Calculated properties

trimagnesium diantimonide in P-3m1, temperature: 900, bands: hse06, carriers: holes, doping: 19
functional: phonons at Γ and the response to a field (r2SCAN)
static dielectric constant used in AMSET: 26.8
effective POP energy: 26 meV

La3CuO6 in P2/m
functional: phonons at Γ and the response to a field (r2SCAN+U)
static dielectric constant used in AMSET: 18.4
effective POP energy: 52 meV

Ba3Al2Bi4 in C2/c, temperature: 900, bands: hse06, carriers: holes, doping: 19
functional: phonons at Γ and the response to a field (r2SCAN)
static dielectric constant used in AMSET: 20.2
effective POP energy: 12 meV

Cu2AgSnP7 in P-1
functional: phonons at Γ and the response to a field (r2SCAN)
static dielectric constant used in AMSET: 17.1
effective POP energy: 15 meV

LaCo4Sn3Sb9 in R3, temperature: 600, bands: hse06, carriers: electrons, doping: 19
functional: phonons at Γ and the response to a field (r2SCAN+rVV10)
static dielectric constant used in AMSET: 55.1
effective POP energy: 16 meV

chalcopyrite MgGeSb2, temperature: 900, bands: hse06, carriers: electrons, doping: 19
functional: phonons at Γ and the response to a field (r2SCAN+rVV10)
static dielectric constant used in AMSET: 14.4
effective POP energy: 27 meV

Hg2Ni3O8 in C2/m, temperature: 600, bands: hse06, carriers: holes, doping: 19
functional: phonons at Γ and the response to a field (r2SCAN+U+rVV10)
static dielectric constant used in AMSET: 15.6
effective POP energy: 34 meV

PbSn2Te3 in Cmc21, temperature: 600, bands: hse06, carriers: holes, doping: 19
functional: phonons at Γ and the response to a field (r2SCAN+rVV10)
static dielectric constant used in AMSET: 60.0
effective POP energy: 15 meV